Calculated properties

Task: estimate the r²SCAN result for MgGaIO6 (space group P321).
Answer: enthalpy of formation -1.5 eV per atom

Q: What does r²SCAN give for Ta2MgF12 (space group #148)?
A: The modulus of rigidity is 15 GPa and the Young modulus is 34 GPa.

Task: estimate the r²SCAN result for BeCN2 (space group Pbcm).
Answer: enthalpy of formation -0.6 eV per atom

Q: What does r2SCAN+rVV10 give for the (31-1) surface plane of GaInTe3 (space group #9)?
A: The specific surface energy is 0.4 J m-2.